{"formula": "OH-terminated α-cristobalite SiO2(101), 4.9 single SiOH/nm²", "case": "reaction O-AlMe(OiPr)* + H2O + H2O → O-Al(OH)(OiPr)* + CH4 + H2O (co-reactant's ligand exchange; following O-H* + AlMe2(OiPr) → O-AlMe(OiPr)* + CH4; the grafted Al is bonded to one O and one OH of the surface), 1.63 nm² cell", "xc": "r²SCAN+rVV10", "transition-state interatomic distance of the H–O bond made in the reaction [Å]": 1.01, "transition-state interatomic distance of the H–C bond made in the reaction [Å]": 1.51, "transition-state interatomic distance of the Al–O bond made in the reaction [Å]": 1.77, "TS bond length of the shorter of the two O–H bonds that are cleaved [Å]": 1.17, "TS bond length of the longer of the two O–H bonds that are cleaved [Å]": 1.62, "TS bond length of the Al–C bond that is cleaved [Å]": 2.05}
{"formula": "gas-phase dissociative ionization e⁻ + SiH2(SMe) → SiH2 + SMe⁺ + 2 e⁻", "xc": "PBE0-D3(BJ)//ωB97X-D3(BJ)", "remark": "not checked against measurements", "0 K thermochemical limit for the reaction [eV]": 12.03}
{"formula": "N2 adsorbed on bare W(110)", "case": "coverage 0.88 per nm², intact", "xc": "vdW-DF2", "remark": "the same calculation in r2SCAN+rVV10 missed its lab check", "ΔE_ads (negative means binding) [eV]": -0.69}
{"formula": "amorphous-phase InGaZnO4", "case": "O atom (bonded to 1 In and 2 Ga; 2.72 Å from the defect) at an O vacancy holding two H (charge +2; as one H on metal and a hydroxyl; the missing O was bonded to 2 In, 1 Ga and 1 Zn; nearest metals Ga at 2.0 Å, In at 2.2 Å, Zn at 2.5 Å, In at 2.5 Å and Zn at 3.2 Å)", "xc": "r²SCAN", "remark": "not checked against measurements; a learned potential made the glass; without the cell's charged background, about 0.2 eV higher per unit of positive charge; with the core hole its sign may differ", "O 1s XPS binding energy shift (initial-state approximation) referenced to the mean of all O sites in the defect-free film [eV]": -0.25, "initial-state O 1s core-level shift (CLS) from the same atom's binding energy in the pristine structure [eV]": 0.04}
{"formula": "amorphous In-Ga-Zn-O (In:Ga:Zn = 1:3:2)", "case": "O atom (bonded to 1 In and 2 Ga; 3.02 Å from the defect) at interstitial H (charge -1; as H on metal; nearest metals Ga at 1.6 Å, Ga at 2.5 Å, Zn at 2.8 Å, Zn at 2.9 Å and Zn at 3.4 Å)", "xc": "r²SCAN", "remark": "not checked against measurements; a learned potential made the glass; usually not the lowest form at this charge; includes a lasting rearrangement of the glass; without the cell's charged background, about 0.2 eV higher per unit of positive charge; with the core hole its sign may differ", "O 1s XPS binding energy shift (initial-state approximation) referenced to the mean of all O sites in the defect-free film [eV]": -0.05, "initial-state O 1s core-level shift (CLS) from the same atom's binding energy in the pristine structure [eV]": -0.24}
{"formula": "SnH2(NCO) + H⁺ dissociation channel of isolated SnH3(NCO)⁺", "xc": "ωB97M-V//ωB97X-D3(BJ)", "remark": "not checked against measurements", "D(0 K) [eV]": 6.52}
{"formula": "gas-phase reaction RuF4 → RuF3 + F", "xc": "ωB97M-V//PBE0-D3(BJ)", "remark": "not checked against measurements", "bond dissociation enthalpy at 298 K [kJ mol⁻¹]": 323.5, "ΔG (298 K, 1 bar) [kJ mol⁻¹]": 282, "ΔG (500 K, 1 bar) [kJ mol⁻¹]": 252, "ΔG (700 K, 1 bar) [kJ mol⁻¹]": 223}
{"formula": "gas-phase dissociation SiCpF2⁺ (rearranged) → SiCpF⁺ + F", "xc": "ωB97M-V//ωB97X-D3(BJ)", "remark": "not checked against measurements", "D(0 K) [eV]": 5.88}
{"formula": "copper", "sg": "Fm-3m, cubic", "case": "free-standing [100] nanowire (d = 1.68 nm), 69 atoms per repeat, 300 K, current along the wire, by projection on atomic spheres", "xc": "r²SCAN", "remark": "the k-mesh may miscount a channel", "fraction of the ballistic conductance carried by undercoordinated atoms [%]": 44.0}
{"formula": "amorphous In-Ga oxide (In:Ga = 2:1)", "case": "Ga atom (bonded to 4 O at 1.81 to 1.88 Å) (the lower in coupling of 2 such), defect-free, quenched sample 2", "xc": "r²SCAN", "remark": "such values missed their lab check; a learned potential made the glass", "nuclear quadrupole coupling constant C_Q of ⁷¹Ga [MHz]": 13.9, "EFG asymmetry parameter η": 0.60}
{"formula": "unsupported 6-cation-layer slab model of the rutile (P42/mnm) SnO2 (101) surface", "case": "with 1 × (O replaced by 2 Cl) on each face per 27 Å² cell", "xc": "one-shot HSE06 on r²SCAN+rVV10 orbitals and geometries", "remark": "this method missed its lab check; the k-mesh can miss a band edge", "ionisation energy I from bulk Ev (mean of top and bottom faces) [eV]": 9.32}
{"formula": "amorphous-phase In2O3", "case": "In atom (bonded to 5 O at 2.08 to 2.27 Å) (the higher in coupling of 2 such), defect-free, quenched sample 2", "xc": "LAK on r²SCAN geometries", "remark": "such values missed their lab check, which had only other elements; a learned potential made the glass", "indium-115 quadrupolar coupling C_Q [MHz]": 168}
{"formula": "ionic dissociation of CH4S in liquid H2O yielding CH3S⁻ + H⁺", "case": "ligand, in any protonation state: methanethiolate", "xc": "PBE0-D3(BJ)/SMD//B3LYP-D4 with no outer waters and a literature proton hydration energy", "remark": "the same calculation in ωB97M-V/SMD missed its lab check; the method's mean absolute error on like measurements is 3.8 log units", "−log Ka at 25 °C": 21.8}
{"formula": "zincblende GeSi", "sg": "F-43m, cubic", "case": "tin-for-germanium substitution, ordered model, neutral", "xc": "HSE06 (partly with r²SCAN force constants) + T-matrix", "remark": "not checked against measurements; the real, disordered material conducts heat much less well", "resonance frequency for phonon scattering [THz]": 2.4}
{"formula": "TaCl5 adsorbed on Mo(110), with half a layer of O in threefold hollows (2×1)", "case": "coverage 0.89 per nm², intact", "xc": "rev-vdW-DF2", "remark": "at best metastable, as a reacted form is lower in r2SCAN+rVV10", "min. d(Ta–O), adsorbate Ta to surface O [Å]": 1.98}
{"formula": "electron-impact ion-pair formation from gas-phase SiF2(OSiH3) giving SiF(OSiH3)⁺ and F⁻", "xc": "B2GP-PLYP-D3(BJ)//ωB97X-D3(BJ)", "remark": "not checked against measurements", "0 K thermochemical limit for the reaction [eV]": 10.60}